HfO₂ (monoclinic, P21/c), polar-phase (111) in-plane lattice, ε∥ = 0%, this phase in its lowest-energy epitaxial orientation by r²SCAN+rVV10 (remark: the monoclinic phase is strongly distorted) => average AIM (Bader) charge of Hf 2.73 e, average AIM (Bader) charge of O -1.37 e